First-principles data

Hf(O2)(OH)4(H2O)²⁻ (aq), distorted pentagonal bipyramidal, singlet, ligand bound by 2 O; ligand, in any protonation state: peroxide / B3LYP-D4/C-PCM with no outer waters / d(O–H) of the most positively charged hydrogen: 0.971 Å / zero point energy EZP: 201.8 kJ mol⁻¹ / Hf coordination number: 7
[Zr(C2O4)(H2O)6]²⁺ in aqueous solution, dodecahedral, singlet, ligand bound by 2 carboxyl O; ligand, in any protonation state: oxalate / B3LYP-D4/C-PCM with no outer waters / d(O–H) of the most positively charged hydrogen: 0.972 Å / zero point energy EZP: 462.1 kJ mol⁻¹ / Zr coordination number: 8
[MoO2(C9H6NO)(OH)(H2O)]⁰(aq), distorted octahedral, singlet, ligand bound by 1 phenolic O and 1 ring N; ligand, in any protonation state: 8-hydroxyquinolinate / B3LYP-D4/C-PCM with no outer waters / d(O–H) of the most positively charged hydrogen: 0.971 Å / zero point energy EZP: 458.9 kJ mol⁻¹ / Mo coordination number: 6
[B(C4H4O6)(OH)2]⁻ in aqueous solution, tetrahedral, singlet, ligand bound by 1 alcohol O and 1 carboxyl O, protonated at alcohol O and carboxyl O; ligand, in any protonation state: L-tartrate / B3LYP-D4/C-PCM with no outer waters / d(O–H) of the most positively charged hydrogen: 0.968 Å / zero point energy EZP: 332.9 kJ mol⁻¹ / B coordination number: 4